Relaxed structures from a DFT study of B on C's site next to Mg on C's site in C (Fd-3m)

They can include metastable forms, forms that only their symmetry keeps from distorting, and reference structures, such as a clean host or a free molecule. Many lattices were held, and may come from another functional. Learned potentials proposed many of the starting structures, and made any amorphous part.

A supercell with the defect (1 B, 94 C and 1 Mg atoms, charge -1), relaxed in r2SCAN:
96
Lattice="-7.1196 3.5598 3.5598 -7.1196 -5.3397 1.7799 0 1.7799 8.8994" pbc="T T T"
C -4.002 -2.212 1.347
C -2.231 -0.448 1.344
C -6.681 -4.894 2.221
C -4.899 -3.114 2.222
C -3.124 -1.326 2.234
C -4.889 0.424 2.245
C -1.343 0.447 2.224
C -7.575 -3.998 3.103
C -5.787 -2.224 3.106
C -7.551 -0.438 3.12
C -4.01 -0.444 3.115
C -5.78 1.333 3.119
C -2.225 1.337 3.111
C -10.238 -3.11 4.005
C -6.702 -3.119 3.98
C -8.426 -1.335 4.036
C -4.889 -1.315 3.985
C -3.117 0.441 4.001
C -6.672 0.45 4.01
C -8.463 2.229 4.017
C -4.897 2.225 4.002
C -11.121 -2.224 4.89
C -7.549 -2.218 4.904
C -4.033 -2.2 4.869
C -9.339 -0.436 4.903
C -5.78 -0.44 4.892
C -2.225 -0.448 4.896
C -7.566 1.338 4.897
C -4.008 1.322 4.881
C -5.792 3.117 4.886
C -8.449 -3.118 5.778
C -10.236 -1.333 5.782
C -6.678 -1.319 5.795
C -3.118 -1.334 5.789
C -4.897 0.442 5.785
C -1.33 0.439 5.782
C -8.463 0.456 5.79
C -6.681 2.226 5.787
C -3.112 2.195 5.755
C -7.559 -4.007 6.672
C -9.336 -2.231 6.654
C -5.786 -2.212 6.652
C -11.126 -0.446 6.67
C -7.562 -0.432 6.664
C -4.001 -0.448 6.675
C -9.352 1.345 6.671
C -5.793 1.326 6.676
C -2.216 1.315 6.668
C -7.567 3.117 6.676
C -12.036 -1.333 7.547
C -8.427 -1.341 7.533
C -6.658 -3.123 7.556
C -4.885 -1.342 7.562
C -6.682 0.44 7.565
C -3.116 0.442 7.567
C -10.244 0.458 7.55
C -8.463 2.223 7.567
C -4.917 2.206 7.567
C -6.679 4.005 7.565
C -11.18 -2.259 8.42
C -7.54 -2.237 8.442
C -5.779 -0.452 8.449
C -12.934 -0.417 8.423
C -9.325 -0.409 8.423
C -7.576 1.324 8.46
C -4.006 1.331 8.453
C -5.814 3.084 8.48
B -9.927 -1.667 9.014
C -12.142 0.567 9.2
C -8.426 -3.148 9.339
C -6.67 -1.339 9.341
C -4.899 0.442 9.346
C -8.452 0.451 9.347
C -6.701 2.2 9.34
C -3.124 2.21 9.357
C -5.021 3.86 9.466
Mg -10.981 -0.561 10.117
C -5.779 -2.229 10.227
C -7.565 -0.449 10.23
C -5.787 1.327 10.234
C -7.549 3.126 10.241
C -9.322 -2.256 10.269
C -9.312 1.369 10.268
C -4.033 3.089 10.258
C -8.453 -1.332 11.13
C -6.676 0.443 11.122
C -8.425 2.257 11.124
C -6.677 4.014 11.14
C -10.084 0.587 11.263
C -12.904 -0.467 12.025
C -9.312 -0.411 12.045
C -11.092 1.355 12.032
C -9.338 3.124 12.023
C -7.561 4.884 12.026
C -12.006 0.442 12.897
C -10.241 2.251 12.931

A supercell with the defect (1 B, 94 C and 1 Mg atoms, charge -1), relaxed in HSE06:
96
Lattice="-7.1196 3.5598 3.5598 -7.1196 -5.3397 1.7799 0 1.7799 8.8994" pbc="T T T"
C -4.003 -2.212 1.347
C -2.231 -0.449 1.344
C -6.681 -4.894 2.22
C -4.899 -3.113 2.222
C -3.123 -1.326 2.234
C -4.889 0.423 2.246
C -1.342 0.447 2.224
C -7.575 -3.998 3.103
C -5.788 -2.224 3.107
C -7.551 -0.438 3.12
C -4.01 -0.444 3.115
C -5.781 1.333 3.119
C -2.225 1.337 3.111
C -10.237 -3.11 4.005
C -6.702 -3.119 3.979
C -8.426 -1.335 4.037
C -4.889 -1.314 3.984
C -3.117 0.441 4
C -6.672 0.45 4.01
C -8.462 2.229 4.017
C -4.897 2.225 4.002
C -11.121 -2.224 4.891
C -7.549 -2.218 4.905
C -4.032 -2.198 4.867
C -9.339 -0.437 4.903
C -5.78 -0.44 4.892
C -2.225 -0.447 4.896
C -7.566 1.338 4.897
C -4.008 1.322 4.881
C -5.792 3.117 4.885
C -8.449 -3.118 5.779
C -10.236 -1.333 5.782
C -6.678 -1.319 5.795
C -3.117 -1.334 5.789
C -4.897 0.442 5.785
C -1.329 0.439 5.782
C -8.462 0.456 5.789
C -6.681 2.226 5.786
C -3.112 2.195 5.755
C -7.559 -4.007 6.673
C -9.337 -2.231 6.655
C -5.787 -2.211 6.653
C -11.126 -0.445 6.67
C -7.563 -0.432 6.663
C -4.001 -0.448 6.675
C -9.352 1.345 6.67
C -5.793 1.325 6.675
C -2.217 1.316 6.669
C -7.567 3.117 6.676
C -12.037 -1.332 7.546
C -8.428 -1.341 7.533
C -10.244 0.459 7.55
C -6.658 -3.123 7.556
C -4.885 -1.342 7.562
C -6.682 0.44 7.565
C -3.116 0.442 7.567
C -8.462 2.223 7.566
C -4.917 2.206 7.567
C -6.679 4.005 7.565
C -11.182 -2.262 8.418
C -7.541 -2.236 8.443
C -5.779 -0.451 8.45
C -12.936 -0.418 8.421
C -9.323 -0.406 8.421
C -7.576 1.324 8.46
C -4.006 1.33 8.453
C -5.816 3.081 8.479
B -9.923 -1.67 9.01
C -12.144 0.569 9.197
C -8.426 -3.148 9.339
C -6.671 -1.339 9.341
C -4.899 0.442 9.346
C -8.452 0.452 9.348
C -6.701 2.2 9.34
C -3.124 2.21 9.358
C -5.022 3.857 9.468
Mg -10.983 -0.559 10.118
C -5.779 -2.229 10.227
C -7.565 -0.448 10.23
C -5.787 1.327 10.234
C -7.549 3.126 10.241
C -9.321 -2.258 10.273
C -9.309 1.371 10.266
C -4.032 3.087 10.26
C -8.452 -1.331 11.13
C -6.676 0.443 11.122
C -8.425 2.258 11.125
C -6.677 4.014 11.14
C -10.081 0.588 11.265
C -12.906 -0.466 12.027
C -9.31 -0.412 12.048
C -11.093 1.356 12.034
C -9.339 3.124 12.022
C -7.562 4.883 12.027
C -12.005 0.442 12.897
C -10.241 2.251 12.931

A supercell with the defect (1 B, 94 C and 1 Mg atoms, charge -1), relaxed in PBEsol:
96
Lattice="-7.1196 3.5598 3.5598 -7.1196 -5.3397 1.7799 0 1.7799 8.8994" pbc="T T T"
C -4.003 -2.211 1.348
C -2.231 -0.449 1.345
C -6.682 -4.894 2.22
C -4.899 -3.114 2.222
C -3.124 -1.326 2.234
C -4.889 0.423 2.245
C -1.342 0.446 2.224
C -7.575 -3.999 3.103
C -5.787 -2.225 3.107
C -7.551 -0.439 3.12
C -4.009 -0.444 3.115
C -5.78 1.333 3.118
C -2.224 1.337 3.111
C -10.237 -3.11 4.004
C -6.702 -3.119 3.979
C -8.425 -1.335 4.037
C -4.889 -1.315 3.984
C -6.672 0.45 4.01
C -3.117 0.441 4
C -8.463 2.229 4.017
C -4.897 2.224 4.001
C -11.121 -2.224 4.89
C -7.548 -2.218 4.905
C -4.031 -2.2 4.868
C -9.339 -0.437 4.903
C -5.78 -0.44 4.892
C -2.225 -0.448 4.896
C -7.566 1.338 4.897
C -4.008 1.321 4.88
C -5.793 3.116 4.885
C -8.449 -3.118 5.779
C -10.236 -1.333 5.782
C -6.677 -1.319 5.795
C -3.117 -1.335 5.789
C -4.897 0.441 5.785
C -1.329 0.439 5.782
C -8.463 0.457 5.789
C -6.681 2.226 5.786
C -3.113 2.196 5.756
C -7.558 -4.007 6.673
C -9.337 -2.231 6.655
C -5.786 -2.212 6.655
C -11.126 -0.446 6.67
C -7.563 -0.431 6.663
C -4.001 -0.448 6.675
C -9.352 1.345 6.67
C -5.793 1.325 6.675
C -2.217 1.316 6.669
C -7.567 3.117 6.676
C -12.037 -1.334 7.546
C -8.428 -1.341 7.533
C -10.243 0.458 7.55
C -6.658 -3.123 7.557
C -4.885 -1.342 7.563
C -6.682 0.439 7.565
C -3.116 0.442 7.567
C -8.462 2.223 7.566
C -4.918 2.205 7.566
C -6.678 4.004 7.565
C -11.184 -2.262 8.418
C -7.542 -2.236 8.443
C -5.779 -0.451 8.45
C -12.935 -0.419 8.422
C -9.323 -0.406 8.42
C -7.576 1.323 8.459
C -4.006 1.331 8.453
C -5.815 3.082 8.478
B -9.926 -1.67 9.011
C -12.147 0.572 9.194
C -8.426 -3.148 9.34
C -6.671 -1.339 9.341
C -4.899 0.442 9.346
C -8.452 0.451 9.346
C -6.701 2.199 9.34
C -3.123 2.21 9.358
C -5.026 3.854 9.471
Mg -10.985 -0.556 10.121
C -5.779 -2.229 10.227
C -7.565 -0.449 10.23
C -5.787 1.327 10.234
C -7.548 3.127 10.241
C -9.32 -2.259 10.272
C -9.31 1.37 10.265
C -4.03 3.089 10.258
C -8.453 -1.332 11.13
C -6.676 0.443 11.122
C -8.424 2.258 11.125
C -6.677 4.014 11.14
C -10.077 0.593 11.269
C -12.904 -0.464 12.026
C -9.31 -0.413 12.046
C -11.094 1.356 12.033
C -9.339 3.124 12.022
C -7.561 4.883 12.027
C -12.006 0.443 12.897
C -10.241 2.251 12.932

A supercell with the defect (1 B, 94 C and 1 Mg atoms, charge -1), relaxed in RPBE:
96
Lattice="-7.1196 3.5598 3.5598 -7.1196 -5.3397 1.7799 0 1.7799 8.8994" pbc="T T T"
C -4.003 -2.211 1.348
C -2.231 -0.449 1.344
C -6.681 -4.893 2.22
C -4.899 -3.114 2.222
C -3.124 -1.326 2.234
C -4.889 0.424 2.245
C -1.342 0.447 2.224
C -7.575 -3.999 3.103
C -5.788 -2.225 3.107
C -7.551 -0.439 3.12
C -4.01 -0.444 3.115
C -5.78 1.333 3.118
C -2.225 1.337 3.111
C -10.237 -3.11 4.004
C -6.702 -3.119 3.98
C -8.426 -1.335 4.037
C -4.89 -1.315 3.984
C -6.672 0.45 4.01
C -3.117 0.441 4.001
C -8.463 2.229 4.017
C -4.897 2.225 4.002
C -11.121 -2.224 4.89
C -7.548 -2.218 4.905
C -4.031 -2.2 4.869
C -9.339 -0.437 4.903
C -5.78 -0.44 4.892
C -2.225 -0.448 4.896
C -7.566 1.338 4.897
C -4.008 1.321 4.88
C -5.792 3.117 4.885
C -8.449 -3.118 5.779
C -10.236 -1.333 5.782
C -6.677 -1.319 5.795
C -3.118 -1.335 5.789
C -4.897 0.442 5.785
C -1.329 0.439 5.782
C -8.463 0.456 5.789
C -6.681 2.226 5.786
C -3.113 2.196 5.756
C -7.558 -4.006 6.673
C -9.337 -2.231 6.655
C -5.786 -2.212 6.655
C -11.126 -0.446 6.67
C -7.562 -0.431 6.663
C -4.001 -0.448 6.675
C -9.352 1.345 6.67
C -5.793 1.325 6.675
C -2.217 1.316 6.669
C -7.567 3.117 6.676
C -12.037 -1.333 7.547
C -8.428 -1.341 7.533
C -6.658 -3.123 7.556
C -4.886 -1.342 7.563
C -6.682 0.44 7.566
C -3.116 0.442 7.567
C -10.244 0.458 7.55
C -8.462 2.224 7.566
C -4.917 2.206 7.566
C -6.678 4.005 7.565
C -11.182 -2.261 8.419
C -7.541 -2.236 8.443
C -5.779 -0.451 8.45
C -12.934 -0.419 8.423
C -9.323 -0.407 8.421
C -7.576 1.324 8.459
C -4.006 1.331 8.453
C -5.814 3.083 8.479
B -9.923 -1.672 9.009
C -12.145 0.569 9.198
C -8.426 -3.148 9.34
C -6.671 -1.339 9.341
C -4.899 0.442 9.346
C -8.453 0.451 9.347
C -6.701 2.2 9.34
C -3.123 2.21 9.357
C -5.023 3.858 9.468
Mg -10.98 -0.561 10.117
C -5.779 -2.229 10.227
C -7.566 -0.449 10.23
C -5.787 1.327 10.234
C -7.548 3.127 10.241
C -9.321 -2.258 10.271
C -9.311 1.369 10.266
C -4.031 3.09 10.258
C -8.453 -1.332 11.13
C -6.676 0.443 11.122
C -8.425 2.258 11.125
C -6.677 4.014 11.14
C -10.081 0.59 11.266
C -12.904 -0.464 12.025
C -9.312 -0.412 12.046
C -11.094 1.355 12.033
C -9.339 3.124 12.022
C -7.561 4.883 12.027
C -12.006 0.443 12.897
C -10.241 2.251 12.931
